rVV10 predicts that ordered Zr0.5Ti0.5Se1.5S1.5 in No. 6 has a heat of formation of -1.1 eV/atom.

SOGGA gives the hafnium tin sulfide HfSnS2 in No. 166 a V/N of 22 Å3/atom.

r²SCAN gives BeAl2TeSe3 in P1 a ρ of 4.203 g/cm3, an average nearest-neighbour interatomic distance of 2.340 Å, a lattice constant a of 5.507 Å, a b lattice parameter of 5.531 Å, a lattice parameter c of 6.689 Å and a mean Te–neighbor distance (3 nearest neighbors) of 2.557 Å.

r²SCAN predicts that Hg3ZnSe3Te in Pm has a ρ of 7.335 g/cm3, an average nearest-neighbour interatomic distance of 2.589 Å, a lattice constant a of 7.129 Å, a b lattice parameter of 4.358 Å, a lattice parameter c of 7.517 Å and an interaxial angle β in the conventional cell of 90.34 °.

TASK predicts that antifluorite Na2Se has a calculated Eg of 4.6 eV.

HSE predicts that ordered Sr0.5Ca0.5Ga in No. 38 has a mean density of states in a window of roughly ±0.2 eV centred on EF of 0.389 states/eV per atom and an avg. Fermi velocity vF of 6.221 10⁵ m/s.

r²SCAN predicts that ZrTaGa in P4/nmm has a ρ of 9.975 g/cm3, an average nearest-neighbour interatomic distance of 2.789 Å, a lattice constant a of 3.885 Å, a lattice parameter c of 7.540 Å and an average of the 9 shortest interatomic distances from the Zr site of 3.038 Å.

HSE predicts that Ag3SO4F in No. 215 (at 4 GPa) (remark: without LO-TO splitting) has a highest phonon wavenumber at q = 0 (without LO–TO splitting) of 1105 cm^-1.

HSE12s predicts that the praseodymium cobalt copper boride Pr2CoCu3B4 in No. 21 has a calculated Eg of 0.0 eV.

GGA-PBEsol predicts that Ti5Cu intermetallic in No. 65 has a V/N of 16 Å3/atom.

HSE06+D3(BJ) gives Zr2Sn2PtS10 in P-3m1 (at 0.5 GPa) a calculated Eg of 1.0 eV.

PET-OMAD-S (machine-learned potential) predicts that MoAsP in C2/m has a compression modulus of 159 GPa.

PET-OMAD-S (machine-learned potential) gives HfTa2Nb2 intermetallic in No. 12 a compression modulus of 144 GPa.

GFN1-xTB (tight binding) gives laitakarite (Bi4Se2S) an elastic modulus C44 of 61.00 GPa and a Poisson's ratio (Hill) of 0.320.

GGA-PBEsol predicts that the beryllium mercury zinc sulfide BeHgZn2S4 in No. 160 has a calculated smallest direct gap of 0.952 eV.

HSE predicts that the magnesium cobalt germanide MgCoGe in No. 129 (biaxial ε∥ = -0.75%, (001) plane) has a calculated Eg of 0.0 eV.

r2SCAN+rVV10 predicts that HgRhNiIn intermetallic in No. 216 has a heat of formation of -0.1 eV/atom.

PET-MAD-S 1.6 (machine-learned potential) gives Mo2RuAl9 intermetallic in No. 149 a lowest zone-center optical phonon frequency (negative if imaginary) of 108.2 cm^-1.

LDA+U gives Gd2La2ON3 in No. 6 a mean density of states in a window of roughly ±0.2 eV centred on EF of 0.184 states/eV per atom, a spin polarisation near the Fermi level of 3.57 % and a maximum site-projected spin moment of 6.889 μB.

HSE gives the scandium aluminum antimonide ScAl4Sb5 in No. 82 a calculated Eg of 1.9 eV.

HSE predicts that the zirconium aluminum boride ZrAlB4 in No. 51 (m/n superlattice, m = 2, n = 2) has a compression modulus of 228 GPa.

GGA-PBEsol gives Pt2Cl5F3 in No. 8 a lowest zone-center optical phonon frequency (negative if imaginary) of 58.33 cm^-1.

optB88-vdW gives ordered WGe0.5Si1.5 in No. 123 (remark: doubtful: it includes the strain energy of another functional's geometry) a heat of formation of 0.0 eV/atom.

GGA-PBEsol gives the copper aluminum sulfide CuAlS2 in No. 194 (uniaxial strain ε = +1.2% along [11-20]) an E(ε) − E(0) of 0.736 meV atom⁻¹ and a stress along the uniaxial loading direction (positive for tension) of 1.147 GPa.

GGA-PBEsol gives CsGaC2S6 in No. 148 a θD from the mean sound velocity of 232.0 K.

MACE-MPA-0 (machine-learned potential) predicts that PdNi2AgCu2 intermetallic in No. 65 has a shear modulus (VRH average) of 45.02 GPa, a modulus of elasticity (Hill average) of 118.6 GPa, a Poisson's ratio (Hill) of 0.317, a polycrystalline longitudinal elastic wave velocity vl of 4.576 km/s, a transverse elastic wave velocity in the polycrystal of 2.369 km/s and a θD from the mean sound velocity of 314.5 K.

As measured, Li2TiO3 (C2/c) has a formation enthalpy of -1670.7 kJ/mol (298.15 K). SevenNet-0+D3(BJ) (machine-learned potential) gives the lithium titanium oxide Li2TiO3 in No. 65 a heat of formation of -2.7 eV/atom.

r²SCAN predicts that the scandium hafnium niobium oxide ScHf2NbO8 in No. 82 has an electron effective mass m* of 1.95 m_0.

r²SCAN predicts that Be2Zn3S4Se in No. 119 ([100]–[001] shear strain: +1.2%) has a lowest zone-center optical phonon frequency (negative if imaginary) of 74.01 cm^-1, an average high-frequency dielectric constant of 5.372 and a zero-frequency electronic refractive index (directional average) of 2.318.

r2SCAN-L gives B6N2P2SbAs in No. 1 an electron effective mass m* of 0.46 m_0.

GGA-PBEsol gives In4AsP3 in Pm-3m a V/N of 21 Å3/atom.

PBEsol+D3(BJ) predicts that ordered AlP0.5Sb0.5 in No. 156 (biaxial ε∥ = +3%, (0001) plane) (remark: doubtful: the gap is so narrow that the bands may be crossed or inverted) has a calculated Eg of 0.1 eV.